DFT results

Task: estimate the HSE result for Ag at an interstitial site (Ag_i) in InAs.
Answer: closest silver–arsenic distance, charge state +1 2.69 Å